## half-Heusler LiMgSb (F$\bar{4}$3m)
LDA results
theoretical band gap: 1.09 eV

## intermetallic CoRu$_3$ (C2/m)
r²SCAN results
lattice constant a: 8.671 Å
lattice constant b: 2.633 Å
lattice constant c: 4.540 Å
density: 11.78 g/cm³
mean distance to the nearest neighbour: 2.590 Å
β of the conventional cell: 99.85 °

## KZnAs (potassium zinc arsenide) (P$\bar{6}$m2)
HSE results
lattice constant a: 4.226 Å
lattice constant c: 5.228 Å
density: 3.683 g/cm³
mean distance to the nearest neighbour: 2.819 Å

## Au3AgZn4 (R-3m)
BLYP results
remark: doubtful: it includes the strain energy of another functional's geometry
formation energy: -0.07 eV/atom

## intermetallic Ti$_2$NiAl$_3$ (R$\bar{3}$m), in the Ti$_2$PdAl$_3$ lattice
r²SCAN results
lowest optical phonon at the zone centre (negative if imaginary): 111.8 cm⁻¹

## intermetallic ScZr$_3$ (P4/mmm)
r²SCAN results
density: 5.589 g/cm³
mean distance to the nearest neighbour: 3.174 Å
lattice constant a: 3.174 Å
lattice constant c: 9.398 Å
mean distance from the Sc site to its 12 nearest neighbours: 3.260 Å

## In$_4$Se$_3$ (indium selenide) (R$\bar{3}$m), in the In$_4$Te$_3$ lattice
HSE results
density of states within about 0.2 eV of the Fermi level: 0.354 states/eV per atom

## Ba$_2$CrSbO$_6$ (Fm$\bar{3}$m), +1.5% (111) biaxial strain
PBE0 results
volume: 13.3 Å³/atom

## ordered Hg$_{0.8}$Mg$_{0.2}$S$_{0.8}$Te$_{0.2}$ (Imm2)
PET-MAD-S 1.6 (machine-learned potential) results
remark: without LO-TO splitting
highest zone-center phonon: 343 cm-1

## CsBa$_2$O$_6$At (R$\bar{3}$)
HISS results
theoretical band gap: 4.02 eV

## LaMn2Ga2 (I4/mmm)
PET-OMat-S (machine-learned potential) results
remark: not the ground state; without LO-TO splitting
highest zone-center phonon: 214 cm-1

## ordered BeS$_{0.2}$Te$_{0.8}$ (R3m)
HSEsol results
theoretical band gap: 2.30 eV